First-principles data

LDA run on FeIr2Rh (1 0 0) (No. 139), thickness t = 3.8 Å finished: net spin moment = 0.83 μ_B/atom